Cu2SiS3 (Cc): theory against experiment

Lattice thermal conductivity at 300 K. Calculations give 2.83 W/(m K) with Boltzmann equation in PET-MAD, on a structure that the potential relaxed and DFT didn't, by the Boltzmann equation in a learned potential. Experiment gives 1.2 W/(m K) (thermal conductivity, low-temperature allotrope, polycrystal, 298 K).